* SiO2 on Si(001) (model 3), Si dangling bond (backed by three Si, a centre of the Pb family) with added S near the interface, 0.9 Å into the Si from interface 1: DFT-r2SCAN (remark: one site in one model; the site was built around H, so may be tight; a lower structure may be missing; the passivant also bonds to other atoms; its rebonding leaves an atom further out short of a bond; not checked against measurements) passivation reaction energy (negative if exothermic) exchanging atoms with orthorhombic S8 (Fermi level at mid-gap of Si) -1.30 eV, passivation energy E_pass (H₂S in, H₂ out, negative = exothermic) at midgap Fermi level of Si -1.02 eV
* Co(iPr-amd)2 adsorbed on Co/Si-terminated CoSi(100) precovered with 14.1 Si per nm², 1.56 nm² cell, iPr-amd: N,N'-diisopropylacetamidinate: rev-vdW-DF2 (remark: this method missed its lab check on clean surfaces; close to its periodic image, so may depend on the cell's size; the clean surface was searched harder than the layer; it binds differently on the clean surface) weakening of adsorption relative to the clean surface (positive if weaker) 2.09 eV
* amorphous In-Ga-Zn-O (In:Ga:Zn = 2:3:1), O atom (bonded to 1 In and 2 Ga; 2.80 Å from the defect) at an O vacancy with one H 2.6 Å away (charge -1; as H on metal; the missing O was bonded to 3 In; the metals nearest to the vacant site are In at 1.5 Å, In at 2.0 Å, In at 2.3 Å, Ga at 3.1 Å and Zn at 3.2 Å): LAK on r2SCAN geometries (remark: such values missed their lab check; a learned potential made the glass; metals trap two of the electrons, and in HSE06 such forms are almost never as stable as charge +1; the sign means little, as η is near 1) NQCC C_Q for ¹⁷O -4.25 MHz
* a-GaZnO (Ga:Zn = 2:1), O atom (bonded to 3 Ga; 2.54 Å from the defect) at interstitial H (charge +1; as a hydroxyl; nearest metals Zn at 2.3 Å, Ga at 2.4 Å, Zn at 2.8 Å, Ga at 3.0 Å and Ga at 3.1 Å): LAK on r2SCAN geometries (remark: such values missed their lab check; a learned potential made the glass) NQCC C_Q for ¹⁷O 5.49 MHz
* Si-Si bond oxidation of SiH(OSiH₃)(SiH₃)-SiH₃ (cluster model of silicon's native oxide) by H₂O₂ with HCl in aqueous solution, 3 further explicit H2O molecules, [etchant] 1 M, preassociated, alternative path, multistep oxidation pathway: ωB97M-V/SMD//B3LYP-D4 (remark: this method missed its lab check) Δ‡G at 25 °C (greatest increase from the reactants or any preceding local minimum) 127.2 kJ mol⁻¹
* monoclinic HfO2 (P21/c), Ca on Hf's site next to Ta on Hf's site, charge 0, spin 1/2, about C1 symmetry, nucleus: Hf with 7 O at 1.97 to 2.38 Å, 2.11 Å from the atom with the most spin: DD-PBE0 on HSE06 geometries (remark: this charge is never the stable one) Voronoi atomic spin population ρ -0.012 electrons
* a-GaZnO (Ga:Zn = 5:1), O atom (bonded to 3 Ga; 3.75 Å from the defect) at an O vacancy holding two H (charge 0; as two H on metals; the missing O was bonded to 3 Ga; nearest metals Ga at 1.7 Å, Ga at 1.9 Å, Ga at 2.0 Å, Ga at 3.2 Å and Zn at 3.2 Å): LAK on r2SCAN geometries (remark: such values missed their lab check; a learned potential made the glass; includes a lasting rearrangement of the glass) NQCC C_Q for ¹⁷O 4.64 MHz
* pristine (111) facet of Ir, ordered monolayer of the sulfonic acid C6H6O3S (R-SO3H → RSO3* + ½ H2, R = phenyl), molecules packed at 3.93 per nm², 2 to a cell: rev-vdW-DF2 number of adsorbate–surface bonds averaged over the molecules 3 per molecule, average distance from the adsorbate's O to the surface Ir atoms it is bonded to 2.26 Å
* rutile SnO2 (P42/mnm), C on O's site, charge +3, spin 1/2, about C1 symmetry, nucleus: O with 1 C at 1.37 Å and 2 Sn at 2.12 to 2.17 Å, 1.37 Å from the atom with the most spin: PBEsol on HSE06 geometries (remark: this charge is never the stable one; a lower, rearranged state exists) isotropic ¹⁷O hyperfine constant A_iso -8.34 MHz, uniaxial hyperfine constant b of the oxygen-17 nucleus (A∥ = a + 2b) -26.6 MHz, ¹⁷O CQ -6.45 MHz, Voronoi atomic spin population ρ 0.154 electrons
* titanium disilicide (TiSi₂) (Cmcm), one extra P atom, on a Si site, having kicked out the Si atom: DFT-r2SCAN (remark: not checked against measurements) formation energy relative to the most stable P site in the extreme Ti-rich limit, where a native defect has zero formation energy 5.20 eV, formation energy relative to the most stable P site in the extreme Si-rich limit, where a native defect has zero formation energy 3.98 eV, defect formation energy relative to the lowest-energy P site, with chemical potentials halfway between their extremes 4.59 eV
* Si4O5N2 on Si(001), Si atom (bonded to 3 O at 1.59 to 1.62 Å and 1 N at 1.70 Å; bonded to the added O; 1.1 Å into the amorphous Si4O5N2 from the interface) at interstitial O (charge 0; 0.5 Å into the Si from the interface) in a stack: PBEsol ΔSCF on HSE06 geometries (remark: atoms' shifts narrowly missed their lab check; one small model of the interface; the frozen core made Si's shifts 12% too large in test molecules; includes this model's interface dipole) Si 2p core-level binding-energy shift ΔEB from the average peak position inside the pristine silicon 2.50 eV, initial-state contribution to the Si 2p core-level shift relative to the mean line position inside the defect-free Si 0.75 eV, final-state shift ΔEFS(Si 2p) from the mean line inside defect-free Si 1.75 eV
* wurtzite GaN (P63mc), Sn on Ga's site next to interstitial F, charge +1, spin 1/2, about C1 symmetry, nucleus: Ga with 4 N at 1.89 to 1.95 Å, 1.89 Å from the atom with the most spin: DFT-HSE06 ⁶⁹Ga quadrupolar coupling constant CQ 18.7 MHz, asymmetry of the EFG tensor 0.34, Voronoi atomic spin population ρ -0.004 electrons, integrated s spin density inside the atomic PAW sphere -0.006 electrons, p contribution to the site's PAW-sphere spin magnetisation -0.010 electrons, d-projected spin magnetization within the atom's PAW sphere 0.011 electrons